Simulation summary

We ran MACE-MPA-0+D3(BJ) (machine-learned potential) on MgZnO2 in No. 12 ([010] axis strained uniaxially by -2%) and found that its E_strained − E_unstrained is 3.051 meV/atom and its uniaxial stress σ (positive in tension) is -5.093 GPa.